DFT results

Crystal & Symmetry & Functional & Remark & Residual resistivity per at.% of excess La (dilute limit, with La on Al's site as the compensating defect) [μΩ cm] \\
\hline
cubic LaAl2 & No. 227 & r²SCAN + defect scattering theory & not checked against measurements; this defect holds the excess only above a site fraction of about 4e-08 at 400 °C & 58.2 \\